DFT results

film of crystalline ZrAlN2 on amorphous HfO2, with 2 O/nm² at the interface by r2SCAN (remark: a learned potential made the glass) → work function Φ of the detached electrode 4.477 eV, work of separation with slabs frozen at the interface geometry 4.444 J m-2
ZnO(10-10)/Pt interface by r2SCAN → γ_int 1.57 J m-2
F-43m AlAs(110) on P-3m1 BaMg2As2(0001) by r²SCAN+rVV10 → interface separation energy 0.82 J m-2, shortest interatomic distance across the interface 2.50 angstrom, interface dipole potential step ΔV 1.44 eV
AlGaSb2(110)/Co2Si interface by r²SCAN with HSE06 band edges (remark: this method failed a lab check: a barrier's change between two contacts on one III–V crystal; this method failed a lab check: a barrier's change between two nitrides or other such compounds on Si or Ge) → n-type Schottky barrier height 0.22 eV, p-type Schottky barrier height 0.63 eV
amorphous La0.7Si0.3O1.2N0.3/GaN by dielectric-dependent PBE0 (remark: a learned potential made the glass) → theoretical forbidden gap width of the dielectric 4.656 eV
pyrochlore Gd2Ti2O7(110)/tetragonal InGaP2(100) [zincblende (110)] interface by r²SCAN+rVV10 → interface separation energy 0.46 J m-2, shortest interatomic distance across the interface 1.68 angstrom, interface dipole potential step ΔV -1.32 eV
rutile-type IrO2(110)/face-centered cubic Pt(100) interface by r²SCAN+rVV10 → interface separation energy 2.40 J m-2, shortest interatomic distance across the interface 1.99 angstrom, Φ(film) − Φ(substrate) 0.19 eV
CuAu(101)/YPO4(100) interface by r²SCAN+rVV10 → equilibrium interface separation deq 2.07 angstrom
Fe substituting for Ga at the Au(001)/β-Ga2O3(100) interface, 2.83×10¹⁴ atoms/cm² by r2SCAN (remark: an idealized interface; this method failed its lab check on Si and Ge) → barrier height for electrons (ΦB,n) 0.48 eV, p-type Schottky barrier height 2.55 eV
tetragonal AgAlSe2(110) with a tetragonal AgInS2(110) overlayer, fit 3 by r²SCAN+rVV10 (remark: this method missed its lab check) → valence band offset ΔEv (positive if lower in the substrate) -0.12 eV, conduction band offset ΔEc (positive if lower in the substrate) -1.10 eV
Fm-3m BaF2(111) on Im-3m Nb(110) by r²SCAN+rVV10 (remark: an idealized interface; this method failed its lab check) → reciprocal of the frozen-ion interface capacitance per unit area -3.4 m²/F, excess equivalent oxide thickness Δteq at fixed ionic positions -1.2 angstrom
Ge/ZnSTe (Te content 50%) heterostructure on Ge(110) by HSE06 with spin–orbit coupling → valence band offset ΔEv (positive if lower in the second layer) 1.050 eV, theoretical band gap of the first layer 0.716 eV, theoretical band gap of the second layer 2.200 eV
NaCl-type KI(110)/rhombohedral B6As(10-11) interface by r²SCAN+rVV10 → interface separation energy 0.55 J m-2, shortest interatomic distance across the interface 2.29 angstrom, interface dipole potential step ΔV -1.85 eV
tetragonal CdSnP2(110)/tetragonal ZnSnAs2(110) interface by r²SCAN+rVV10 → interface separation work (W_sep) 1.63 J m-2, shortest interatomic distance across the interface 2.37 angstrom, interfacial dipole shift 0.04 eV
GaN(000-1)/ScPd2Ga interface by r²SCAN with HSE06 band edges (remark: this method failed its lab check) → n-type Schottky barrier height 0.50 eV, p-type Schottky barrier height 2.65 eV
amorphous Sr2Y2O5/GaN by r2SCAN (remark: a learned potential made the glass) → volumetric mass density of the gate dielectric 4.574 g/cm3, insulator ε∞ 3.481